Simulation summary

DFT-HSE06 run on GaN, Ir at the Ga position, charge +1, spin 1/2, about Cs symmetry, nucleus: Ga with 4 N at 1.94 to 1.99 Å, 3.25 Å from the atom with the most spin, mean of 2 alike (remark: the isotropic part lacks core polarization) finished: principal ⁶⁹Ga hyperfine value (smallest in size) = 39.8 MHz, principal ⁶⁹Ga hyperfine value (middle in size) = 41.2 MHz, principal ⁶⁹Ga hyperfine value (largest in size) = 49.2 MHz